DFT results

r2SCAN meta-GGA predicts that Hf substituting for Ca (next to 6 As and 6 Cu) in calcium copper nickel arsenide (Ca$_{3}$Cu$_{2}$Ni$_{2}$As$_{4}$) [P$\bar{3}$m1, no. 164] (1 in 9) has a ΔE$_{sub}$ of 1.68 eV.
PET-OMat-S (machine-learned potential) predicts that Tl$_{2}$ZrCl$_{4}$Br$_{2}$ [C2/m, no. 12] has a mean atomic volume of 33.8 Å^3/atom.
DFT (PBEsol) gives a neutral Pt-on-Ge antisite defect (4-fold site) in lanthanum platinum aluminum germanide (La$_{2}$Pt$_{4}$AlGe$_{3}$) [P$\bar{4}$m2, no. 115] (30-atom cell, from the pure elements) an E$_{form}$ of 1.02 eV.
r2SCAN meta-GGA gives the (1 1 0) surface plane of intermetallic Ba$_{4}$MgIn [P4/mmm, no. 123] (9.0 Å film) a workfunction of 2.56 eV.
optB88-vdW predicts that Sb substituting for Pb (next to 2 S and 4 Se) in Pb$_{5}$SSe$_{4}$ [I4/m, no. 87] (1 in 15) (remark: doubtful: it includes the strain energy of another functional's geometry) has a ΔE$_{sub}$ of 1.62 eV.
r2SCAN meta-GGA gives Ti substituting for Zr (site 1 of 2) in zirconium cobalt boride (ZrCo$_{3}$B$_{2}$) [R$\bar{3}$m, no. 166] (1 in 6) an a-axis lattice constant of 8.327 Å, a c-axis length of 8.933 Å, a ⟨d⟩ from the doped site to its 20 NNs of 2.877 Å and a per-atom volume change ΔV/V$_{0}$ of -1.096 %.
r2SCAN meta-GGA gives Cu substituting for Ta in orthorhombic LaTaO$_{4}$ (1 in 4) a ΔE$_{sub}$ of 12.25 eV.
MACE-MPA-0 (machine-learned potential) predicts that intermetallic ZrAg$_{4}$ [I4/m, no. 87] has a mean atomic volume of 18.5 Å^3/atom.
HSE06 hybrid DFT gives Mn substituting for Co (next to 4 Co and 4 Ir) in IrCo2Ga [F-43m] (25% Mn) a density of electronic states g(E) within roughly 0.4 eV on either side of the Fermi level of 0.271 states/eV per atom, a spin polarization around the Fermi energy of -11.62 %, a total spin magnetic moment of the cell of 8.874 μB and a maximum local spin moment of 3.781 μB.
BEEF-vdW predicts that Al substituting for S (3-fold site) in Sb$_{2}$AsS$_{2}$ [C2/m, no. 12] (12.5% Al) has a density of electronic states g(E) within roughly 0.4 eV on either side of the Fermi level of 0.225 states/eV per atom.
r2SCAN meta-GGA predicts that FeCoPd2Mn2Ni2 [P2/m] has a calculated band gap of 0.00 eV.
HSE06 hybrid DFT gives the (0 0 1) surface plane of GeSi$_{5}$ [P2$_{1}$/m, no. 11] (9.5 Å film, hydrogen-capped) an electron affinity (EA) of 3.45 eV.
WC gives copper gold aluminum selenide (CuAuAl$_{2}$Se$_{4}$) [I$\bar{4}$, no. 82] (remark: doubtful: it includes the strain energy of another functional's geometry) an enthalpy of mixing ΔH$_{mix}$ from the I$\bar{4}$2d end members CuAlSe$_{2}$ and AuAlSe$_{2}$ of 2.160 meV atom⁻¹.
DFT (PBEsol) predicts that chalcopyrite CdGeAs2 [I-42d] has a calculated highest occupied to lowest unoccupied eigenvalue gap of 0.031 eV.
optB86b-vdW predicts that the (1 1 0) surface plane of intermetallic Ag$_{4}$Al$_{3}$ [C2/m, no. 12] (8.3 Å film) (remark: doubtful) has a density of electronic states g(E) within roughly 0.2 eV on either side of the Fermi level of 0.292 states/eV per atom.
r2SCAN meta-GGA gives Pb3SSeTe (100) [C2/m, no. 12] (13.0 Å thin film) a surface energy σ of 0.27 J/m^2.